DFT results

B4P2AsSb(010) (space group Cm, monoclinic), 8.4 Å thick / r2SCAN meta-GGA / surface energy: 1.5 J/m2
Mg6AuGa(100) (space group I4/mmm, tetragonal), 12.3 Å thick / r2SCAN+D3(BJ) / surface energy: 0.9 J/m2
NpPt(010) (space group Cmcm, orthorhombic), 10.3 Å thick / PET-OMat-S (machine-learned potential) / surface energy: 0.9 J/m2
W2Co3Pt4(110) (space group C2/m, monoclinic), 10.3 Å thick / HSE06 hybrid DFT (remark: doubtful: it includes the strain energy of another functional's geometry) / surface energy: 2.7 J/m2
Au3Ga2Al(001) (space group Pmmn, orthorhombic), 5.2 Å thick / HSE06 hybrid DFT (remark: doubtful: it includes the strain energy of another functional's geometry) / surface energy: 0.7 J/m2
KTl2Br3(010) (space group Immm, orthorhombic), 6.5 Å thick / DFT (PBEsol) / surface energy: 0.1 J/m2
SmOF (space group Pnma), (001) surface, 10.2 Å film / DFT (PBEsol) / surface energy: 0.8 J/m2
SrScSn(100) (space group P4/nmm, tetragonal), 4.8 Å thick / DFT (PBEsol) / surface energy: 0.8 J/m2
CaScHf2N4(110) (space group Imma, orthorhombic), 9.1 Å thick / r2SCAN+D3(BJ)-ATM / surface energy: 1.5 J/m2
FeCu8(110) (space group I4/mmm, tetragonal), 10.7 Å thick / MACE-MPA-0 (machine-learned potential) (remark: not the ground state) / surface energy: 1.3 J/m2
TaPt(001) (space group Pmma, orthorhombic), 9.9 Å thick / r2SCAN meta-GGA / surface energy: 2.5 J/m2
SrVO3(010) (space group P2_1/m, monoclinic), 7.9 Å thick / PET-OMat-S+D3(BJ) (machine-learned potential) / surface energy: 0.8 J/m2
Sc2GeTe4(001) (space group P-1, triclinic), 19.2 Å thick / OFR2 (remark: doubtful: it includes the strain energy of another functional's geometry) / surface energy: 0.9 J/m2
IrCo5Ni(100) (space group I4mm, tetragonal), 6.3 Å thick / HSE06 hybrid DFT (remark: doubtful: it includes the strain energy of another functional's geometry) / surface energy: 2.1 J/m2
CdHg2ZnS4 (space group I-42m), (100) surface, 11.5 Å film / SevenNet-0 (machine-learned potential) / surface energy: 0.6 J/m2
MgAuZn2(100) (space group I-4m2, tetragonal), 8.1 Å thick / PET-MAD-S 1.6 (machine-learned potential) / surface energy: 1.0 J/m2
Au5In2 (space group C2/c), (001) surface, 15.0 Å film / DFT (PBEsol) / surface energy: 1.0 J/m2
Pd2Au3In2(001) (space group C2/m, monoclinic), 13.2 Å thick / vdW-DF-C09 (remark: doubtful: it includes the strain energy of another functional's geometry) / surface energy: 1.5 J/m2
CrIr(110) (space group P4/mmm, tetragonal), 9.3 Å thick / DFT (PBEsol) (remark: doubtful: the cells may be in different spin or electronic states, so their differences needn't come from the stated change) / surface energy: 3.4 J/m2
Ba3Zn2P4(010) (space group C2/m, monoclinic), 8.6 Å thick / DFT (PBEsol) / surface energy: 0.8 J/m2
TaNbCN(11-20) (space group P3m1, trigonal), 4.5 Å thick / MACE-MPA-0 (machine-learned potential) / surface energy: 2.5 J/m2
Ru5Pt4(100) (space group I4/mmm, tetragonal), 8.1 Å thick / optB88-vdW (remark: doubtful: it includes the strain energy of another functional's geometry) / surface energy: 2.9 J/m2
Zr2Pt2Ga (space group C2/c), (010) surface, 5.6 Å film / DFT (PBEsol) / surface energy: 1.9 J/m2
Ag3Cu4(010) (space group Cm, monoclinic), 4.1 Å thick / HSE06 hybrid DFT (remark: doubtful: it includes the strain energy of another functional's geometry) / surface energy: 1.1 J/m2